DFT results

| Compound | Space group | Method | Shear modulus [GPa] | Young's modulus [GPa] | Poisson ratio | Density [g/cm³] | Hydrostatic bulk modulus [GPa] | Universal anisotropy index |
|---|---|---|---|---|---|---|---|---|
| Rb2UP2O8 | P-3 | r2SCAN+U | 15.1 | 39.3 | 0.30 | 4.14 | 28.0 | 0.95 |
| SnAs2O4 | P21/c | DFT-r2SCAN | 15.5 | 35.6 | 0.15 | 4.66 | 16.6 | 0.62 |
| Al2Ag4La3 | C2/m | DFT-r2SCAN | 18.6 | 50.6 | 0.36 | 6.80 | 58.4 | 1.3 |
| Ir3Fe5 | Cmmm | DFT-r2SCAN | 115 | 296 | 0.29 | 13.5 | 237 | 0.44 |
| Ba3LaRh2O9 | P-3m1 | DFT-r2SCAN | 58.7 | 154 | 0.31 | 6.80 | 133 | 0.13 |
| half-Heusler BiCoHf | F-43m | DFT-r2SCAN | 73.3 | 186 | 0.27 | 12.7 | 136 | 0.26 |
| RhPd2Al3 | P4/mmm | DFT-r2SCAN | 74.1 | 196 | 0.32 | 7.91 | 184 | 0.80 |
| Bi2RuZr3Y3 | P-62m | r2SCAN+rVV10 | 44.2 | 112 | 0.27 | 7.70 | 79.6 | 0.39 |
| ordered Ta2.5Nb0.5Rh | P-4m2 | DFT-r2SCAN | 114 | 295 | 0.29 | 14.7 | 234 | 0.62 |
| CuLaCaTe2Se | Cmcm | r2SCAN+rVV10 | 22.9 | 59.4 | 0.29 | 5.74 | 48.0 | 0.58 |
| BiKO2 | C2/c | DFT-r2SCAN | 19.4 | 48.6 | 0.25 | 6.08 | 27.6 | 1.7 |
| Al2Fe3Ge | P63/mmc | DFT-r2SCAN | 75.3 | 192 | 0.28 | 6.22 | 143 | 0.45 |